Computed values

Crystal  Symmetry  Functional  Result
tetragonal CoNiPt2 intermetallic  P4/mmm, #123  DFT-r2SCAN  dNN(Co–Pt) 2.64 Å; dNN(Ni–Pt) 2.64 Å
SrCaRhSi  R3m  r2SCAN+rVV10  hyperbolic bandwidth 0.07 eV; avg. Im ε_inter for λ from 800 to 2500 nm 16
hexagonal LaPdIn intermetallic  P-62m, #189  DFT-r2SCAN  formation energy per atom -0.89 eV atom⁻¹
TlSe-type KInS2  I4/mcm  DFT-r2SCAN  formation energy per atom -1.14 eV atom⁻¹
LaRu2Al2B  P4/mmm  DFT-r2SCAN  imaginary part of the interband dielectric function at 3 eV 12; imaginary part of the interband dielectric function at 5 eV 9.3
Y4SnSb2  I-42d  r2SCAN+rVV10  Y 4d partial density of states at the Fermi level per eV per Y atom 0.69; Sn 5s partial density of states at the Fermi level per eV per Sn atom 0.007; Sn 5p partial density of states at the Fermi level per eV per Sn atom 0.13; Sb 5s partial density of states at the Fermi level per eV per Sb atom 0.008; Sb 5p partial density of states at the Fermi level per eV per Sb atom 0.091
orthorhombic yttrium manganese telluride Y5Mn2Te2  Cmcm, #63  r2SCAN+rVV10  formation energy per atom -0.73 eV atom⁻¹
Hf2FePt  P4/mmm  DFT-r2SCAN  avg. Im ε_inter for λ from 800 to 2500 nm 25
trigonal hafnium manganese arsenide HfMnAs2  P-3m1, #164  DFT-r2SCAN  real relative permittivity (n² − k²) at 633 nm -1.2; optical dielectric constant (imaginary part, 633 nm) 16
Ba3Fe2RuO9  P-3m1  r2SCAN+U  net magnetic moment μ 0.13 μB per atom
orthorhombic strontium copper phosphide SrCu2P4  Fddd, #70  DFT-r2SCAN  formation energy per atom -0.54 eV atom⁻¹
orthorhombic MgRhIn3 intermetallic  Cmcm, #63  DFT-r2SCAN  unscreened free-carrier plasma energy ħω_p 5.47 eV; unscreened plasma energy (minimum over polarisation directions) 4.90 eV; ħω of the lowest plasmon 12.51 eV; −ε′/ε″ (633 nm) 0.56; solar absorptance of an opaque sample 30 %; light transmittance τv of a 10 nm layer 21 %
monoclinic lanthanum yttrium scandium antimonide LaY2ScSb4  P2/m, #10  r2SCAN+rVV10  volume-normalized absorption cross section of a small nanosphere in water (400–700 nm) 13 μm²/μm³; volume-normalized absorption cross section of a small nanosphere in water (700–1350 nm) 4.7 μm²/μm³
Ta4Ir5Al  Pmmm  DFT-r2SCAN  avg. Bader charge (Ta) 1.36 e; avg. Bader charge (Ir) -1.48 e; avg. Bader charge (Al) 1.96 e
tetragonal strontium magnesium gallium silicide SrMg2GaSi  I4mm, #107  DFT-r2SCAN  plasma energy ħω_p 4.04 eV; square root of the mean-square Fermi velocity 7.48 ×10⁵ m/s; electrical resistivity times electron MFP 23.5 ×10⁻¹⁶ Ω m²; lowest plasma frequency ωp 3.00 eV; max. plasma freq. 4.47 eV; best-axis ρλ 19.6 ×10⁻¹⁶ Ω m²
monoclinic C6H6ClN3  P2_1/c, #14  r2SCAN+rVV10 shifted to the HSE06 gap  energy at which direct absorption first reaches 1 per micrometre 4.06 eV; calculated E_onset − Eg 0.22 eV; energy at which direct absorption first reaches 10 per micrometre 4.48 eV; direct-transition absorption coefficient α(589 nm) 0.00 per μm; maximum theoretical PV efficiency for a 0.5-micrometer-thick absorber (direct absorption only) 0.0 %